r²SCAN run on Ti2PdZn (space group I4/mmm, #139) finished: Bader partial charge averaged over Ti sites = 1.10 e, Bader partial charge averaged over Pd sites = -1.54 e, Bader partial charge averaged over Zn sites = -0.66 e
r²SCAN run on Cr2RhPt (space group I-4m2) finished: Bader partial charge averaged over Cr sites = 0.88 e, Bader partial charge averaged over Rh sites = -0.63 e, Bader partial charge averaged over Pt sites = -1.14 e
r²SCAN+rVV10 run on C20H11Cl2F3N4 (space group P-1, #2) finished: Bader partial charge averaged over C sites = 0.28 e, Bader partial charge averaged over H sites = 0.08 e, Bader partial charge averaged over N sites = -1.02 e, Bader partial charge averaged over Cl sites = -0.20 e, Bader partial charge averaged over F sites = -0.68 e
r²SCAN+rVV10 run on Rb2PbSnCl6 (space group P21/c, #14) finished: Bader partial charge averaged over Rb sites = 0.87 e, Bader partial charge averaged over Pb sites = 1.31 e, Bader partial charge averaged over Sn sites = 1.35 e, Bader partial charge averaged over Cl sites = -0.74 e
r²SCAN run on Y2Ir3Ge4 (space group Cmce, #64) finished: Bader partial charge averaged over Y sites = 1.71 e, Bader partial charge averaged over Ir sites = -1.08 e, Bader partial charge averaged over Ge sites = -0.04 e
r²SCAN run on Sr2Rh5Zn12 (space group R-3m) finished: Bader partial charge averaged over Sr sites = 1.34 e, Bader partial charge averaged over Rh sites = -0.62 e, Bader partial charge averaged over Zn sites = 0.03 e
r²SCAN run on Zr2GaP (space group Cmcm, #63) finished: Bader partial charge averaged over Zr sites = 1.55 e, Bader partial charge averaged over Ga sites = -1.28 e, Bader partial charge averaged over P sites = -1.82 e
r²SCAN run on ScZr2Rh5 (space group Pbam, #55) finished: Bader partial charge averaged over Sc sites = 1.56 e, Bader partial charge averaged over Zr sites = 1.68 e, Bader partial charge averaged over Rh sites = -0.99 e
r²SCAN run on LaCo6Si6 (space group P6/mmm) finished: Bader partial charge averaged over La sites = 1.24 e, Bader partial charge averaged over Co sites = -0.33 e, Bader partial charge averaged over Si sites = 0.12 e
r²SCAN run on Ta3Al2Si4 (space group C2, #5) finished: Bader partial charge averaged over Ta sites = 0.48 e, Bader partial charge averaged over Al sites = 1.13 e, Bader partial charge averaged over Si sites = -0.93 e
r²SCAN+rVV10 run on C10H8Cu2N8 (space group P21/c, #14) finished: Bader partial charge averaged over Cu sites = 0.80 e, Bader partial charge averaged over C sites = 0.20 e, Bader partial charge averaged over N sites = -0.54 e, Bader partial charge averaged over H sites = 0.08 e
r²SCAN run on Sc2Zr3Ni2 (space group C2/m, #12) finished: Bader partial charge averaged over Sc sites = 1.33 e, Bader partial charge averaged over Zr sites = 0.50 e, Bader partial charge averaged over Ni sites = -2.08 e
r²SCAN run on lanthanum pentaphosphide (space group P21/m, #11) finished: Bader partial charge averaged over La sites = 1.79 e, Bader partial charge averaged over P sites = -0.36 e
r²SCAN run on Ca2InGa (space group Fm-3m, #225) finished: Bader partial charge averaged over Ca sites = 1.30 e, Bader partial charge averaged over In sites = -1.34 e, Bader partial charge averaged over Ga sites = -1.27 e
r²SCAN+rVV10 run on C6H6N2O2 (space group P21/c, #14) finished: Bader partial charge averaged over C sites = 0.49 e, Bader partial charge averaged over H sites = 0.36 e, Bader partial charge averaged over O sites = -1.23 e, Bader partial charge averaged over N sites = -1.32 e
r²SCAN run on CaRhAuGa2 (space group P4/nmm) finished: Bader partial charge averaged over Ca sites = 1.46 e, Bader partial charge averaged over Rh sites = -1.15 e, Bader partial charge averaged over Au sites = -0.89 e, Bader partial charge averaged over Ga sites = 0.29 e